{"formula": "pristine Al(111) after an uptake of 3.6 O atoms nm⁻²", "case": "recoil ejection of AlO from the surface, AlO incl. shared ligands, outward surface-normal recoil of 12.33 eV (one trajectory), 6 Al-Al, 1 Al-O, 2 O-Al surface bonds, Al 0.61 Å below the top atom, 0.83 nm² cell, 0 K", "xc": "r²SCAN molecular dynamics", "greatest force pulling the AlO back [eV/Å]": 3.53, "rise of the AlO at the greatest force [Å]": 1.44, "angle of its flight from the normal (as the AlO comes clear) [degrees]": 33, "kinetic energy of its lateral motion (as the AlO comes clear) [eV]": 0.40, "kinetic energy of its rotation and vibration (as the AlO comes clear) [eV]": 1.07, "kinetic energy of the slab (as the AlO comes clear) [eV]": 0.68}